First-principles data

Calculations on Cr3MoO12 (chromium molybdenum oxide) (space group Pmm2) with r²SCAN yield a formation energy of -1.6 eV per atom.
With GGA-PBE, we obtain for YLiOS (space group P3m1) a formation energy of -2.3 eV per atom.
With GGA-PBEsol, we obtain for CoIrAl2 (space group Pmma) a formation energy of -0.6 eV per atom.
With PW91, we obtain for CuZnPb2O6 (copper zinc lead oxide) (space group R3) (remark: doubtful: it includes the strain energy of another functional's geometry) a formation energy of -0.9 eV per atom.
With MACE-MPA-0 (machine-learned potential), we obtain for AgCuIn2S4 (silver copper indium sulfide) (space group I-4) a formation energy of -0.5 eV per atom.
Calculations on MgGe2SnTe5 (space group P3m1) with LDA (remark: doubtful: it includes the strain energy of another functional's geometry) yield a formation energy of -0.2 eV per atom.
With PET-OMat-S (machine-learned potential), we obtain for ordered W0.5Mo0.5N (space group P3m1) (ordered P3m1 structure with 6% unlike-atom pairs) a formation energy of -0.4 eV per atom.
Calculations on Sn2TiS5Se (space group P3m1) with rev-vdW-DF2 yield a formation energy of -0.8 eV per atom.
With GGA-PBEsol, we obtain for Pd3NiGe2Si2 (space group Pm) a formation energy of -0.5 eV per atom.
With GGA-PBEsol, we obtain for InGa2Al3Sb6 (space group Pm) a formation energy of -0.1 eV per atom.
Calculations on Na3Co3TeO8 (space group C2/m) with PBE+U yield a formation energy of -1.6 eV per atom.
With GGA-PBE, we obtain for Sn2Si3 (space group R3m) a formation energy of 0.2 eV per atom.
With LDA, we obtain for TaRuO4 (tantalum ruthenium oxide) (space group P2_1/c) (remark: doubtful) a formation energy of -2.4 eV per atom.
With revPBE, we obtain for intermetallic LaNiAl3 (space group I4mm) a formation energy of -0.6 eV per atom.
With GGA-PBEsol, we obtain for Li2AsBiO6 (space group R3) a formation energy of -1.5 eV per atom.
Calculations on Al6Se7 (aluminum selenide) (space group P2_1/m) with GGA-PBEsol yield a formation energy of -0.6 eV per atom.
With GGA-PBEsol, we obtain for CrNiTe2 (chromium nickel telluride) (space group P-3m1) a formation energy of -0.1 eV per atom.
Calculations on a sheet of In5SbSe9 with PET-OMAD-S (machine-learned potential) yield a formation energy of -0.4 eV per atom.
Calculations on ordered RuGe0.125Si0.875 (space group Cm) with MACE-MPA-0 (machine-learned potential) yield a formation energy of -0.6 eV per atom.
With r²SCAN, we obtain for Rb2TeBrF6 (space group Fm-3m) a formation energy of -2.2 eV per atom.
With PET-MAD-S 1.6 (machine-learned potential), we obtain for Zr2CN (space group P4/mmm) a formation energy of -1.6 eV per atom.
Calculations on Pb2SnZr3O9 (lead tin zirconium oxide) (space group P-3m1) with GGA-PBE (remark: doubtful: it includes the strain energy of another functional's geometry) yield a formation energy of -2.4 eV per atom.
Calculations on ordered Cd0.5Zn0.5Ga2O4 (space group F-43m) with LDA (remark: doubtful: it includes the strain energy of another functional's geometry) yield a formation energy of -2.0 eV per atom.
Calculations on ZrO2 (zirconium dioxide) (space group P3_121) with GGA-PBE yield a formation energy of -3.2 eV per atom. As measured, ZrO2 (monoclinic, P21/c) has a formation enthalpy of -1100 kJ/mol, or -3.8 eV/atom (298 K).
Calculations on HfCrC (space group P3m1) with GGA-PBEsol yield a formation energy of -0.3 eV per atom.
With MACE-MPA-0 (machine-learned potential), we obtain for Cd2ZrTiO4S2 (space group I4mm) a formation energy of -1.9 eV per atom.
Calculations on 3R-MoSSe (space group R3m) with PBE+D3(BJ) yield a formation energy of -0.8 eV per atom.
With GGA-PBEsol, we obtain for BaSrPb2O6 (space group P4/mmm) a formation energy of -1.7 eV per atom.
Calculations on SrPbRu2O6 (strontium lead ruthenium oxide) (space group I-42m) with WC (remark: doubtful: it includes the strain energy of another functional's geometry) yield a formation energy of -1.6 eV per atom.
Calculations on SnSSe (space group Imma) with PET-OMat-S (machine-learned potential) yield a formation energy of -0.4 eV per atom.
With GGA-PBEsol, we obtain for Mg3S2Se (space group P3m1) a formation energy of -1.3 eV per atom.
With AM05, we obtain for intermetallic CaPt2Cd (space group Fm-3m) a formation energy of -0.5 eV per atom.